Calculated properties

Crystal; Case; Method; Remark; Shortest adsorbate–surface S–H distance (S of the adsorbate, H of the surface) [angstrom]; Bader charge of the adsorbate [e]
non-crystalline SiO2 with 4.1 surface OH groups per square nanometer; butanethiol adsorbed, 1.45 nm² periodic slab model; r2SCAN+rVV10; "one patch of a glass that a learned potential made; the slab has a lower form"; 2.17; 0.09